Simulation summary

[HSE06] PdNiCu(110) [I4mm], 5.6 Å film (remark: doubtful: the cells may be in different spin or electronic states, so their differences needn't come from the stated change): net magnetic moment = 0.36 μB per atom
[r²SCAN+D3(BJ)] Zr2TaSe6 [C2/m]: mean spacing of the layers = 6.339 Å
[v2-sregTM] Cr2Fe5(101) [I4/mmm], 8.4 Å film (remark: doubtful): density of states within about 0.2 eV of the Fermi level = 0.929 states/eV per atom, spin polarisation near the Fermi level = -12.47 %, largest spin moment on one atom = 3.224 μB
[PET-OMat-S (machine-learned potential)] CaAl2Te4 [P4/nbm]: shear modulus (Hill average) = 11.94 GPa, Young's modulus (Hill average) = 30.89 GPa, elastic constant C11 = 31.20 GPa, elastic constant C12 = 24.66 GPa, elastic constant C13 = 12.10 GPa, elastic constant C33 = 69.03 GPa
[PBEsol] LaIrSbO(100) [P4/nmm], 12.6 Å film: surface energy = 1.11 J/m²
[r²SCAN+rVV10] WPtAu [P4/nmm] (remark: doubtful: it includes the strain energy of another functional's geometry): formation energy = -0.11 eV per atom
[HSEsol] Rh6NiPt [Cmmm] (remark: doubtful): volume = 13.3 Å³ per atom
[PBEsol] KGaCr2O8 [C2/m], neutral O vacancy (VO) (site 1 of 3), 36-atom cell, from the pure elements: formation energy = 3.96 eV
[PBEsol] CeC2, (110) thin film, about 10 Å thick, with La for the outermost Ce: density of states within about 0.2 eV of the Fermi level = 0.859 states/eV per atom
[HISS] PtIn5(110) [I4/mcm], 7.0 Å film: calculated band gap = 0.00 eV
[r²SCAN] PtPd4Cu4(100) [I4/mmm], 8.0 Å film: surface energy = 1.73 J/m²
[r²SCAN] PdSn2 [Fm-3m], neutral Pd vacancy (VPd), 24-atom cell, Sn-rich: formation energy = 0.58 eV